Simulation summary

Co₂SiGe (space group P2₁, #4), lattice fixed to that of Ru₂SiGe by r2SCAN => θD^el 347.7 K
SnAlAgSc (space group Pmmm, #47) by revTPSS (remark: doubtful: it includes the strain energy of another functional's geometry) => heat of formation -0.43 eV/atom
Zn₂Co₂La (space group I4/mmm, #139), lattice fixed to that of LaPt₂Zn₂ by PBEsol => net magnetic moment μ 0.31 Bohr magnetons per atom
GeSnSTe (space group P4/mmm, #123), under 2 GPa by SCAN => volume 25.1 Å³ per atom
Y₅SiSe₄ (space group I4/m, #87) by PBEsol => heat of formation -1.72 eV/atom
Sc₂CI₂ (space group P3̄m1, #164), -1.5% biaxial strain parallel to (0001) by r²SCAN+D3(BJ) => strain energy per atom 6.466 meV atom⁻¹, half-trace of the in-plane stress tensor (compression negative) -2.981 GPa
Ni₃CuPt₆Ru₆ (space group Fmm2, #42) by SevenNet-l3i5 (machine-learned potential) => heat of formation 0.04 eV/atom
Hg₂MgS₃ (space group Cm, #8) by M06-HF => calculated Eg 5.96 eV
Ga3Se3S (space group R-3m) by PBEsol => minimum optical phonon frequency ω_min at the Γ point (imaginary modes negative) 41.64 cm-1
Nb₂HfN (space group P4/nmm, #129) by PBEsol => heat of formation -0.89 eV/atom
CdAlSbSe (space group R3m) by vdW-DF-cx => volume 29.2 Å³ per atom
TiMo₂WSe₈ (space group P3m1, #156), +3.6% [112̄0] uniaxial strain by rVV10 => volume 22.1 Å³ per atom
Mo₂Se₃Te (space group Cm, #8) by HSE06+D3(BJ) (remark: doubtful: it includes the strain energy of another functional's geometry) => heat of formation -0.50 eV/atom
SnZn₂K₂Rb₂Si (space group Amm2, #38) by SCAN0 => calculated direct gap Eg,dir 1.698 eV
CrCo3 (space group P63/mmc) by MACE-MPA-0 (machine-learned potential) => volume 10.7 Å³ per atom
Zn₃Cu₂PdSc₂Hf (space group Amm2, #38), +0.75% biaxial strain parallel to (001) by r2SCAN => volume 16.4 Å³ per atom
NiCO3 (space group R-3c), +2% uniaxial strain along [1-100] by PBEsol (remark: not the ground state; doubtful) => electron effective mass m* 2.46 m0
GaNi₂Fe (space group P4/mmm, #123) by HSE06 => electronic DOS in a window of about ±0.2 eV centered on the Fermi energy 0.235 states/eV per atom, spin polarization near EF 8.17 %, max. atomic spin moment ms 3.201 μ_B
MnNiO₂F₂ (space group Cmmm, #65) by HSE06 (remark: not the ground state; doubtful: it includes the strain energy of another functional's geometry) => heat of formation -1.83 eV/atom
N (space group P6₃/mmc, #194), +2% biaxial strain parallel to (0001), zero out-of-plane strain by TASK (remark: doubtful: the differences between the cells may be largely numerical noise or rounding) => electron effective mass m* 2.73 m0
In₃ScN₄ (space group P4̄3m, #215) by r2SCAN => volume 15.4 Å³ per atom
GaSc₂YN₄ (space group Cm, #8) by PBEsol => bulk modulus K 180 GPa
Ru3AgCu2 (space group P3m1) by PBEsol => heat of formation 0.29 eV/atom
Zr₂Hf₂S₇Se (space group P3m1, #156), +2% strain along the [0001] axis, no transverse cell relaxation by r²SCAN+D3(BJ) => calculated direct gap Eg,dir 1.343 eV